At the r2SCAN level, Ge incorporated on the Al sublattice (GeAl) (next to 4 P) in orthorhombic Al6P5As (C222, #21) (8.33% Ge substitution) shows a calculated widest gap near the Fermi level of 1.504 eV and a calculated gap between filled and empty levels of 0.000 eV.

At the HSE06 level, cubic NbFe2In (Fm-3m, #225) shows a density of states within about 0.4 eV of the Fermi level of 0.001 states/eV per atom.

At the HSEsol level, the (110) surface of ZrTiO4 (I41md) (7.1 Å film) shows an electron affinity of 4.31 eV.

According to PBEsol, TiVO4 (Imm2) has a lattice constant a of 3.726 Å, a lattice constant b of 3.754 Å, a lattice constant c of 9.370 Å, a density of 4.126 g/cm³, a mean distance to the nearest neighbour of 1.905 Å and a shortest distance between two atoms of 1.895 Å.

At the HISS level, the tetragonal Fe4Pd4Ni(001) surface (I4/mmm, #139) (film 3.6 angstroms in thickness) (remark: doubtful: it includes the strain energy of another functional's geometry) shows a surface energy of 1.44 J/m2.

At the MACE-MPA-0 (machine-learned potential) level, C substituting for N (next to 1 Ge and 3 Si) in ZrGe2Si3N8 (Imm2) (1 in 16) shows a substitution energy of 1.86 eV.

At the r2SCAN+rVV10 level, tetragonal Ti3Ni2 (P4/mmm, #123) shows a volume of 14.0 Å³/atom.

At the DD-r2SCANH level, a neutral vacant In site (VIn) (site 1 of 3) in orthorhombic In2GaP3 (Pmm2, #25) (24-site supercell) (remark: doubtful: the moment doesn't fit the electron count, so bands are partly filled on this k-mesh) shows a calculated widest gap near the Fermi level of 0.726 eV, a calculated gap between filled and empty levels of 0.000 eV, a net spin moment of the cell of 1.5 μB and a largest spin moment on one atom of 0.240 μB.

According to LDA, Ru incorporated on the Ir sublattice (Ru_Ir) in cubic V6IrNi (Pm-3, #200) (site fraction 1/4) has a density of states within about 0.4 eV of the Fermi level of 1.028 states/eV per atom.

According to MACE-MPA-0 (machine-learned potential), monoclinic Ca2LaYGa4SiGe3 (Cm, #8) has a volume of 22.6 Å³/atom.

At the GFN1-xTB (tight binding) level, a neutral Si vacancy (site 3 of 6) in Si8C7Ge (Pmm2) (64-atom cell) shows a density of states within about 0.4 eV of the Fermi level of 0.171 states/eV per atom.

According to r2SCAN, orthorhombic Mg3VO4 (Cmmm, #65) has a largest spin moment on one atom of 2.311 μB.

At the PBEsol level, Cs4Te3Se3 (P1) (remark: doubtful) shows a hole mass (harmonic mean over directions) of 0.826 m_e.

At the r2SCAN level, a neutral vacant Sn site (VSn) in tetragonal TiMoSn (I4/mmm, #139) (relative to the pure elements, supercell of 30 atoms) shows a formation energy of 1.58 eV.

At the HSE06 level, a (111) film of Ir3Rh (about 9 Å thick, with Co for the outermost Rh) shows a calculated band gap of 0.00 eV.

According to r2SCAN, Mo incorporated on the Nb sublattice (MoNb) in cubic NbPdCu4 (F-43m, #216) (site fraction 1/4) has a lattice constant a of 6.749 Å, a mean distance from the doped site to its 16 nearest neighbours of 2.822 Å and a change in volume per atom of -0.629 %.

At the r2SCAN level, a neutral Pd vacancy (site 1 of 2) in MgPtPd4 (Cmmm) (36-atom cell) shows a density of states within about 0.4 eV of the Fermi level of 0.871 states/eV per atom.

According to HISS, the tetragonal ordered Rb2S0.5Se0.5(101) surface (P4/mmm, #123) (film 4.5 angstroms in thickness) has an electron affinity of 0.98 eV.

At the HSE06 level, tetragonal PtAu2Cu4 (I4/mmm, #139) shows a density of states within about 0.4 eV of the Fermi level of 0.235 states/eV per atom.

According to SG4, the monoclinic CoCu4Al5(100) surface (C2/m, #12) (film 20.0 angstroms in thickness) (remark: doubtful: it includes the strain energy of another functional's geometry) has a surface energy of 1.91 J/m2.

At the HSE06 level, tetragonal ordered CsBaAs0.5Sb0.5 (P4mm, #99) shows a volume of 49.7 Å³/atom.

According to LDA, the hexagonal Sc3Ga4Ge2(10-10) surface (P-62m, #189) (film 11.9 angstroms in thickness) has a work function of 3.68 eV.

At the HSE06 level, the rhombohedral RaSnF6(11-20) surface (R-3, #148) (film 3.8 angstroms in thickness) (remark: doubtful: it includes the strain energy of another functional's geometry) shows a surface energy of 0.22 J/m2.

At the PBEsol level, tetragonal CeCo2P2 (I4/mmm, #139) shows a density of states within about 0.4 eV of the Fermi level of 1.290 states/eV per atom, a spin polarisation near the Fermi level of -9.44 % and a largest spin moment on one atom of 0.657 μB.